First-principles data

Q: What does transition-state theory on HSE06-D3(BJ)//r2SCAN+rVV10 with a CCSD(T) cluster correction give for the reaction O-H* + BMe3 → O-BMe2* + CH4 (first ligand exchange) on α-cristobalite SiO2(101) at a hydroxyl coverage of 4.9 nm⁻² (one OH per silanol Si) (in-plane supercell area of 1.63 nm²) (remark: r2SCAN+rVV10 missed its lab check on barriers)?
A: The log10(kf/s⁻¹) at 300 °C starting from the adsorbed pre-reaction complex is 2.2 and the log10(kf/s⁻¹) at 400 °C starting from the adsorbed pre-reaction complex is 3.5.

Task: estimate the transition-state theory on HSE06-D3(BJ)//r2SCAN+rVV10 result for the etch step (*Si)SiCl3 → *SiCl + SiCl2(g) (SiCl2 leaving) on Si(111) whose top-layer Si atoms each carry one H (surface area of 1.15 nm² per cell) (remark: r2SCAN+rVV10 missed its lab check on barriers).
Answer: decimal logarithm of the rate constant for surmounting the barrier (s⁻¹) at T = 25 °C -19.2, decimal logarithm of the rate constant for surmounting the barrier (s⁻¹) at T = 250 °C -5.3 and decimal logarithm of the rate constant for surmounting the barrier (s⁻¹) at T = 600 °C 2.1